Ba$_{2}$SiO$_{2}$S$_{2}$ (P2$_{1}$/m, #11); r²SCAN; bulk modulus under hydrostatic loading 43.5 GPa